Calculated properties

Formula & Symmetry & System & Method & Remark & Result \\
\hline
LuCo$_4$Ga & No. 216 & - & LDA & - & near-Fermi-level density of states (DOS, window half-width ≈ 0.2 eV) 1.386 states/eV per atom; spin polarisation of the electronic states near the Fermi level -53.20 %; largest local magnetic moment (spin contribution) 0.728 Bohr magnetons \\
nickel orthosilicate (Ni$_2$SiO$_4$) & No. 227 & -1.6% biaxial strain in the (110) plane & optB88-vdW & - & net magnetic moment μ 0.6 Bohr magnetons per atom \\
Sr$_2$PtAgN & No. 123 & - & HSE06 & - & E$_{form}$ -0.5 eV atom⁻¹ \\
Mg$_2$ZrTiO$_6$ & No. 12 & - & r2SCAN & doubtful & conduction-band effective mass 1.00 m₀ \\